## lutetium rubidium oxide (LuRbO2) in R-3m, no. 166
MS2 results
remark: doubtful: it includes the strain energy of another functional's geometry
E_f: -2.54 eV/atom

## lithium thallium iodide (Li2TlI3) in P-4m2, no. 115
r2SCAN results
E_f: -1.28 eV/atom

## SrSiAsP in I212121, no. 24
r2SCAN+D3(BJ) results
E_f: -0.80 eV/atom

## cadmium zinc selenide (Cd3ZnSe4) in R3m, no. 160
BLYP results
remark: doubtful: it includes the strain energy of another functional's geometry
E_f: -0.66 eV/atom

## beryllium mercury zinc oxide (Be2HgZn3O6) in P3m1, no. 156
HSE06 results
E_f: -1.56 eV/atom

## titanium tungsten oxide (Ti6WO12) in R-3, no. 148
HSE06 results
E_f: -2.85 eV/atom

## tungsten zirconium titanium nitride (WZr2TiN2) in Amm2, no. 38
PBEsol results
E_f: -1.13 eV/atom

## Ti4CoPd in Cmmm
LDA results
remark: doubtful: it includes the strain energy of another functional's geometry
E_f: -0.36 eV/atom

## V3C2N in Immm
HSE06 results
E_f: -0.72 eV/atom

## zirconium cobalt bismuth antimonide (Zr2Co2BiSb) in P-4m2, no. 115, SL with (m, n) = (2, 2)
vdW-DF2 results
E_f: -0.46 eV/atom

## ScBiSbInO6 in R3
PBEsol results
E_f: -1.91 eV/atom

## Mo-Ni compound MoNi in Pmma, no. 51
RPA@r2SCAN results
remark: doubtful: it includes the strain energy of another functional's geometry
E_f: 0.02 eV/atom

## Rh-Zn-Ga compound Rh2ZnGa in P4/mmm, no. 123
LDA results
E_f: -0.62 eV/atom

## TiZr2S3H3Br3 in Cm, no. 8
rev-vdW-DF2 results
E_f: -1.32 eV/atom

## Rb4Br2IClF4 in Amm2, no. 38
LDA results
E_f: -2.19 eV/atom

## NbNiAl in F-43m
r2SCAN results
E_f: -0.41 eV/atom

## Pd4Sr4SbAs3 in Imm2, no. 44
r2SCAN results
E_f: -1.07 eV/atom

## Y2RuAgC in P4/mmm
PBEsol results
E_f: -0.40 eV/atom

## Mg5PdIn in P4/mmm
r2SCAN results
E_f: -0.30 eV/atom

## Ti-W-Al compound Ti2WAl3 in Cmmm, no. 65
AM05 results
E_f: -0.31 eV/atom

## tantalum chromium sulfide (TaCr2S6) in C2/m, no. 12
HSE06 results
remark: doubtful: it includes the strain energy of another functional's geometry
E_f: -0.88 eV/atom

## Zr4BN3 in Pm-3m, no. 221
r2SCAN results
E_f: -1.67 eV/atom

## scandium sulfide (Sc2S) in P63mc, no. 186
r2SCAN+SOC results
E_f: -1.41 eV/atom

## Ti-Rh-Cu-Sn compound TiRhCuSn in F-43m, no. 216
vdW-DF2 results
E_f: -0.28 eV/atom